FeHf$_{3}$Rh$_{2}$ (No. 123) was studied in PBEsol, where its volume equals 16 Å³ per atom.

C$_{6}$H$_{8}$B$_{2}$O$_{4}$ (No. 2) was studied in rVV10 (remark: doubtful), where its hole mass (harmonic mean over directions) equals 1.646 m_e.

La$_{6}$MoO$_{12}$ (No. 148) was studied in r2SCAN, where its volume equals 16 Å³ per atom.

Within SCAN+rVV10, AuY (No. 63) is found to have a formation energy of -1.2 eV per atom.

L12 Fe$_{3}$Pt (uniaxially strained by +4.5% along [110]) was studied in r2SCAN+rVV10, where its mean Fermi velocity equals 4.403 10⁵ m/s, its spin polarisation near the Fermi level equals -60.10 % and its largest spin moment on one atom equals 3.084 μB. In the lab, unstrained Fe3Pt (Cu3Au type, Pm-3m) shows an ordered moment of 2.7 μB (for Fe, 4.2 K, atomically ordered).

Within LDA, Ti2BAs (Cmcm) is found to have a density of states within about 0.2 eV of the Fermi level of 0.477 states/eV per atom.

AuTi$_{2}$V (No. 131) was studied in HSE06, where its density of states within about 0.2 eV of the Fermi level equals 0.579 states/eV per atom, its shear modulus (Hill average) equals 99.23 GPa, its Young's modulus (Hill average) equals 249.3 GPa, its elastic constant C11 equals 314.3 GPa, its elastic constant C12 equals 83.87 GPa and its elastic constant C13 equals 95.02 GPa.

Within vdW-DF, F$_{2}$H$_{4}$NiO$_{2}$ (No. 12) is found to have a net magnetic moment of 0.2 μB per atom.

CdCeCu2 (P63/mmc) was studied in PBEsol (remark: doubtful), where its spin polarisation near the Fermi level equals 13.39 %.

Within r2SCAN, As$_{7}$GaIn$_{6}$ (No. 146) is found to have a density of 5.516 g/cm³, a mean distance to the nearest neighbour of 2.577 Å, a lattice constant a of 11.30 Å, a lattice constant c of 10.47 Å and a mean distance from the As site to its 4 nearest neighbours of 2.618 Å.

Within r2SCAN+D3(BJ), AgAs$_{6}$C$_{8}$Cu (No. 8) is found to have a volume of 15 Å³ per atom.

Within SCAN, Co$_{3}$Nb$_{2}$Si Laves phase is found to have a computed band gap of 0.0 eV.